With HSE06 + SOC, we obtain for electrons in AuGaO2 [R-3m] a Seebeck coefficient S at room temperature and doping concentration 1e+18 cm⁻³ of -389 μV/K, a Seebeck coefficient S at room temperature and doping concentration 1e+19 cm⁻³ of -200 μV/K and a Seebeck coefficient S at room temperature and doping concentration 1e+20 cm⁻³ of -62 μV/K. Calculations on open-framework Si (Si24) [Cmcm] (T = 300 K) with r2SCAN yield a median free path ℓ of the phonons that carry heat of 310 nm, a median velocity of the phonons responsible for heat conduction of 4.5 km/s and a median heat-carrier lifetime of 69 ps. Calculations on electrons in IrBiCa2O8 [Cmmm] with HSE06 + SOC (remark: The electrons are so heavy that they may hop rather than move in bands, which the calculation assumes) yield a Seebeck coefficient S at T = 600 K and doping concentration 1e+18 cm⁻³ of -799 μV/K, a Seebeck coefficient S at T = 600 K and doping concentration 1e+19 cm⁻³ of -601 μV/K, a Seebeck coefficient S at T = 600 K and doping concentration 1e+20 cm⁻³ of -402 μV/K and a Seebeck coefficient S at T = 600 K and doping concentration 1e+21 cm⁻³ of -199 μV/K. Calculations on VPtO4 [I4_1md] (T = 300 K) with r2SCAN yield a 100 × F_cubic/F_harmonic at classical thermal displacements of 12, a percentage of the inverse lifetime of heat-carrying phonons due to four-phonon collisions of 4 and a coherences' conductivity κ_C as a percentage of total lattice thermal conductivity of 2. Calculations on AgNa2F4 [P2_1/c] (T = 300 K) with r2SCAN yield a frequency ω at which the normalized cumulative κ_L of 100 nm grains reaches 50% of 59 cm⁻¹ and a frequency ω at which the normalized cumulative κ_L of 100 nm grains reaches 90% of 176 cm⁻¹. Calculations on electrons in BiSeI [Pnma] with r²SCAN + SOC (remark: The undoped crystal's own electrons and holes change the coefficient by 10 μV/K or more up to 10¹⁸ per cm³ at 900 K, and the second set's often at heavier doping and lower temperature too. Those values hang on the gap, and on giving electrons and holes the same relaxation time. r2SCAN usually makes a gap too narrow. HSE06 gives these bands a gap of 1.39 eV) yield a Seebeck coefficient S at T = 900 K and doping concentration 1e+18 cm⁻³ of -559 μV/K, a Seebeck coefficient S at T = 900 K and doping concentration 1e+19 cm⁻³ of -462 μV/K, a Seebeck coefficient S at T = 900 K and doping concentration 1e+20 cm⁻³ of -265 μV/K and a Seebeck coefficient S at T = 900 K and doping concentration 1e+21 cm⁻³ of -73 μV/K. Calculations on Na2HPO3·5H2O [Pmn2_1] with r²SCAN+rVV10 (remark: without LO-TO splitting) yield a highest-frequency Γ mode without LO–TO splitting of 3581 cm⁻¹. Calculations on RhPdAgO4 [Imma] with r2SCAN yield an Ag RMS displacement per axis at 298 K of 0.105 Å, a Pd RMS displacement per axis at 298 K of 0.069 Å, a Rh RMS displacement per axis at 298 K of 0.069 Å and an O RMS displacement per axis at 298 K of 0.083 Å.